DFT results

Formula & Space group & Theory & Result \\
\hline
Pt2 Zn13 & P-1 & r2SCAN & (ρλ)_max (worst transport axis) 17.4 ×10⁻¹⁶ Ω m² \\
Ge4 Ni3 Ti1 Y2 & P-4m2 & r2SCAN & (ρλ)_max (worst transport axis) 132 ×10⁻¹⁶ Ω m² \\
LaYZn2Ga2 & P-3m1 & r2SCAN & (ρλ)_max (worst transport axis) 34.0 ×10⁻¹⁶ Ω m² \\
Cr3 Sc2 Si4 & P2$_1$/c & r2SCAN & (ρλ)_max (worst transport axis) 80.6 ×10⁻¹⁶ Ω m²; transport spin polarization -67 % \\
Co3 Si1 Y2 & R-3m & r2SCAN & (ρλ)_max (worst transport axis) 24.5 ×10⁻¹⁶ Ω m²; transport spin polarization 75 % \\
Cu4 Sc3 Y1 & P4/mmm & r2SCAN & (ρλ)_max (worst transport axis) 11.7 ×10⁻¹⁶ Ω m² \\
La1 Sn1 Y2 & Cmcm & r2SCAN & (ρλ)_max (worst transport axis) 55.5 ×10⁻¹⁶ Ω m²; transport spin polarization 50 % \\
Co2 Ge1 Ni1 & I4/mmm & r2SCAN & (ρλ)_max (worst transport axis) 11.0 ×10⁻¹⁶ Ω m²; transport spin polarization 60 % \\
Ba3 Ga2 Pt1 & C2/c & r2SCAN & (ρλ)_max (worst transport axis) 94.4 ×10⁻¹⁶ Ω m² \\
Al1 Mn5 & Cmmm & r2SCAN & (ρλ)_max (worst transport axis) 14.8 ×10⁻¹⁶ Ω m² \\
Hf1 In1 Nb2 & P4/mmm & r2SCAN & (ρλ)_max (worst transport axis) 13.7 ×10⁻¹⁶ Ω m² \\
As2 Hf1 Pd7 & I4/mmm & r2SCAN & (ρλ)_max (worst transport axis) 27.1 ×10⁻¹⁶ Ω m² \\
Co1 La2 N1 P1 & P2$_1$/m & r2SCAN & (ρλ)_max (worst transport axis) 110 ×10⁻¹⁶ Ω m² \\
Cs3 Se6 Th2 Y1 & C2/m & r2SCAN+rVV10 & (ρλ)_max (worst transport axis) 85.9 ×10⁻¹⁶ Ω m² \\
Ac1 Pd1 Sb1 & P6$_3$/mmc & r2SCAN+rVV10 & (ρλ)_max (worst transport axis) 325 ×10⁻¹⁶ Ω m² \\
Sc6Ni2As & Immm & r2SCAN & (ρλ)_max (worst transport axis) 42.9 ×10⁻¹⁶ Ω m²; transport spin polarization 14 % \\
Cu1 Ir2 Mg3 & Cmmm & r2SCAN & (ρλ)_max (worst transport axis) 24.2 ×10⁻¹⁶ Ω m² \\
Ag2 Ir1 Sr8 & C2/m & r2SCAN+rVV10 & (ρλ)_max (worst transport axis) 61.4 ×10⁻¹⁶ Ω m²; transport spin polarization -16 % \\
Er2NiAs2 & P63/mmc & r2SCAN & (ρλ)_max (worst transport axis) 64.2 ×10⁻¹⁶ Ω m² \\
In1 Ir1 Pd1 Zn1 & Pmmm & r2SCAN & (ρλ)_max (worst transport axis) 21.3 ×10⁻¹⁶ Ω m² \\
In4 Lu5 Ni2 & Pbam & r2SCAN & (ρλ)_max (worst transport axis) 46.3 ×10⁻¹⁶ Ω m² \\
Ga3 Sc5 Y1 & P6$_3$/mcm & r2SCAN & (ρλ)_max (worst transport axis) 27.0 ×10⁻¹⁶ Ω m²; transport spin polarization 38 % \\
Co1 Ni4 Zn3 & P4/mmm & r2SCAN & (ρλ)_max (worst transport axis) 20.5 ×10⁻¹⁶ Ω m² \\
Al2 Bi1 Ca8 & Immm & r2SCAN & (ρλ)_max (worst transport axis) 41.3 ×10⁻¹⁶ Ω m²; transport spin polarization -5 % \\
Ru5 Si2 Ta1 Zr2 & P4/mbm & r2SCAN & (ρλ)_max (worst transport axis) 265 ×10⁻¹⁶ Ω m² \\
Hf6Sn2B & P-62m & r2SCAN & (ρλ)_max (worst transport axis) 50.6 ×10⁻¹⁶ Ω m² \\
Ir2 Mn2 Rh3 & C2/m & r2SCAN & (ρλ)_max (worst transport axis) 19.2 ×10⁻¹⁶ Ω m² \\
Nb1 Ru3 V2 & Pmma & r2SCAN & (ρλ)_max (worst transport axis) 57.1 ×10⁻¹⁶ Ω m² \\
Er1 Sb1 Zr1 & I4/mmm & r2SCAN & (ρλ)_max (worst transport axis) 24.2 ×10⁻¹⁶ Ω m²; transport spin polarization 15 % \\
As2 Sc6 Se3 Te1 & C2/m & r2SCAN & (ρλ)_max (worst transport axis) 42.1 ×10⁻¹⁶ Ω m² \\
SrPdAuGa2 & I-4m2 & r2SCAN & (ρλ)_max (worst transport axis) 17.1 ×10⁻¹⁶ Ω m² \\
Ba1 Li2 Si2 Zn2 & R-3m & r2SCAN & (ρλ)_max (worst transport axis) 52.1 ×10⁻¹⁶ Ω m² \\